{"formula": "monoclinic Rb4LiSn8TeBr19", "sg": "P2", "xc": "HSEsol", "theoretical fundamental gap including spin–orbit effects [eV]": 1.78, "mass density [g/cm³]": 4.70, "signed distance to the hull of all other phases (positive above) [meV per atom]": 31}
{"formula": "PbTi2GeW2O12", "sg": "Pc", "xc": "r2SCAN", "mass density [g/cm³]": 7.11, "cohesive energy per atom [eV atom⁻¹]": 6.11}
{"formula": "monoclinic NaFePtO4", "sg": "P2/m", "case": "temperature: 300", "xc": "Boltzmann equation in r2SCAN+U", "mean phonon Γ/ω (r2SCAN+U, 300 K) [%]": 2.3, "wave-like tunneling fraction of the lattice thermal conductivity at room temperature from the Boltzmann transport equation with r2SCAN+U [%]": 1.77}
{"formula": "trigonal K2Na5F", "sg": "P-3m1", "xc": "r2SCAN", "compression modulus [GPa]": 9}
{"formula": "monoclinic MgPdO3", "sg": "P2_1/c", "xc": "r2SCAN+rVV10", "cell volume per atom [A^3/atom]": 10}
{"formula": "orthorhombic GaTa3N6", "sg": "Cmc2_1", "xc": "r2SCANh", "formation energy from the elements [eV atom⁻¹]": -1.0}
{"formula": "orthorhombic Be2B2O5", "sg": "Cmc2_1", "case": "temperature: 300", "xc": "r2SCAN", "r2SCAN BTE lattice thermal conductivity along c at room temperature [W/(m K)]": 87.87}
{"formula": "CoFeAu2O4", "sg": "P2/m", "xc": "r2SCAN+U", "theoretical minimum direct band gap [eV]": 0.77}
{"formula": "tetragonal Be2NiO3", "sg": "P-4m2", "xc": "r2SCAN", "κ_lat along the a axis at room temperature from the phonon Boltzmann equation in r2SCAN [W/(m K)]": 136.79, "b-axis κl at room temperature obtained by solving the BTE with the r²SCAN functional [W/(m K)]": 136.79, "r2SCAN BTE lattice thermal conductivity along c at room temperature [W/(m K)]": 41.37, "MFP below which phonons contribute 50% of κ_lat at room temperature (r²SCAN, BTE) [nm]": 71.1, "r2SCAN-BTE orientationally averaged lattice thermal conductivity at room temperature in the isotopically pure limit [W/(m K)]": 116.23, "4ph scattering rate Γ_4ph normalised by the total rate for heat-carrying modes at room temperature (BTE with r2SCAN force constants) [%]": 2.9}
{"formula": "M-NdNbO4", "xc": "r2SCAN", "compression modulus [GPa]": 125}
{"formula": "rhombohedral Bi2Po5", "sg": "R-3m", "case": "start: r²SCAN", "xc": "G0W0 from r2SCAN", "hot-electron lifetime at 2 eV (G0W0) [fs]": 5.7, "G₀W₀ IMFP for 2 eV electrons [nm]": 5.4, "G0W0 hole lifetime at 2 eV [fs]": 6.2, "hot-hole inelastic mean free path λh at 2 eV from one-shot GW [nm]": 6.6, "G₀W₀ IMFP for 5 eV electrons [nm]": 3.4}
{"formula": "TiMo3N4", "sg": "Fmm2", "case": "gap: HSE06, wavelength: 365, period: 100, width: 27, height: 150", "xc": "Meep, on r2SCAN", "365 nm extinction ratio as a wire-grid polarizer [dB]": 54.2, "TM transmittance of the wire-grid polarizer at 365 nm [%]": 66}